Calculated properties

* oxygen-vacancy–hydrogen complex near the interface of an amorphous SiO2 film on amorphous InGaZnO4, 3.3 Å into the amorphous InGaZnO4 from interface 1: r²SCAN (remark: one site in one model; shallow levels aren't counted; the passivant doesn't stay bonded at the defect; includes a wider rearrangement of the stack; its depth differs with its charge) stable charge across the gap of amorphous InGaZnO4 3 e
* oxygen-vacancy–hydrogen complex near the interface of an amorphous Al2O3 film on amorphous InGaZnO4, 2.0 Å into the amorphous Al2O3 from interface 2: r²SCAN (remark: one site in one model; shallow levels aren't counted; the passivant doesn't stay bonded at the defect; a nearby site is lower; a lower state of another sort isn't counted; includes a wider rearrangement of the stack) stable charge across the gap of amorphous InGaZnO4 3 e